DFT results

crystal & symmetry & system & method & theoretical VBM–CBM gap [eV] \\
\hline
Mo3CoNi2Si3 & Imm2 & (010) surface, 4.0 Å film & MS-B86bl & 0.00 \\